Task: estimate the RPBE ΔSCF on r²SCAN+rVV10 geometries result for a surface Ir atom (bonded to 9 Ir, and to C of the adsorbate; 0.1 Å above the adsorbate-free surface's top heavy atom; one of 3 alike) beside intact adsorbed HfCp(NMe2)3 on bare Ir(111) (coverage 0.98 per nm²) (remark: its lab check passed, but had no case like this; partly dissociated, with a bond stretched by over 18%).
Answer: binding energy of the Ir 4f7/2 photoemission line (zero at the Fermi level, calibrated using one measured line) 60.49 eV and XPS chemical shift of Ir 4f7/2 from the substrate component -0.32 eV